Within PET-OMat-S+D3(BJ) (machine-learned potential), MgZn2O3 (P3m1) (+4.5% biaxial strain in the (0001) plane) is found to have a volume of 12.7 Å³/atom.
Within r²SCAN, FePt$_{3}$B$_{2}$ (Fmm2, #42) is found to have a computed band gap of 0.00 eV.
YSO (Cmce, #64) (on the lattice of LaSO) was studied in LDA, where its computed smallest direct gap equals 1.620 eV.
Within SCAN+rVV10, ZrTi2Pd3Si3 (P3m1) is found to have a mean electron effective mass of 1.02 m_e.